formula	space group	case	theory	mean density of states in a window of roughly ±0.2 eV centred on EF [states/eV per atom]
Ta3Hf2C5	R-3m	uniaxial strain ε = +0.5% along [1-100]	revTPSS	0.251